wurtzite AlN [#186], vacancy–O complex (V_Al–O_N), charge 0, Cs symmetry, atom: the defect's O, with 3 Al as neighbours | PBEsol at r2SCAN's lattice (remark: the ground state's spin is unsure) | largest wavenumber from the one-atom partial Hessian (rest of the lattice frozen) 605 cm⁻¹
4H-SiC, N–N complex (N_i–N_C), 4H polytype, charge +1, Cs symmetry, atom: the defect's N nearest to Si, with 4 Si as neighbours | DFT (r2SCAN) | largest wavenumber from the one-atom partial Hessian (rest of the lattice frozen) 724 cm⁻¹ | Einstein-oscillator wavenumber ν̃_E for one atom vibrating along its second-stiffest axis in an otherwise rigid lattice 613 cm⁻¹ | ν̃_E (softest axis, all other atoms fixed) 571 cm⁻¹